{"compound": "H2O* → OH* + H* on Mo(110) already carrying 3.6 × 10¹⁴ PF3/cm²", "system": "in-plane cell area 1.12 nm²", "method": "harmonic transition-state theory on optB88-vdW//rev-vdW-DF2", "remark": "the same calculation in rev-vdW-DF2 missed its lab check on clean surfaces' barriers", "log10(k_1/s⁻¹), forward step, T = 200 °C": 9.8, "log10(k_1/s⁻¹), forward step, T = 300 °C": 10.4, "log10(k_1/s⁻¹), forward step, T = 400 °C": 10.9, "log10 of the backward rate constant in site⁻¹ s⁻¹ at 300 °C and unit coverages": -1.1}
{"compound": "Sr and Ge co-doped wurtzite AlN (4.17% and 4.17% of cation sites, respectively)", "system": "σ = 0, Al44Sr2Ge2N48 SQS (one configuration), homogeneous P reversal, wurtzite → h-BN-like → inverted wurtzite", "method": "r2SCAN", "remark": "the same calculation in r2SCAN+rVV10 missed its lab check; real films switch at far lower fields", "intrinsic coercive field from the maximum slope of the switching path, forward [MV/cm]": 35.4, "homogeneous-switching coercive field from the path's steepest slope, backward [MV/cm]": 36.2}
{"compound": "W", "space_group": "Im-3m", "system": "ordered alloy with Be on 1 of 16 W sites, neutral W15Be cell of symmetry Pm-3m, in tension along [100], other stresses relaxed", "method": "PBEsol", "true stress σ at a tensile strain of 15% [GPa]": 24.3}
{"compound": "a-Al2O3 (7.2 F/nm²)", "system": "Pt atom (bonded to 8 C) of intact adsorbed Pt(MeCp)Me3, adsorbed at an areal density of 0.90/nm²", "method": "PBEsol ΔSCF on r2SCAN+rVV10 geometries", "remark": "not checked against measurements; one small patch, and a learned potential made the glass; the surface is metastable, as it has a lower form; less sure for a transition metal in a compound", "core-level Pt 4f7/2 binding-energy shift (relative to Pt bonded to 8 C in gaseous Pt(MeCp)Me3) [eV]": 0.76}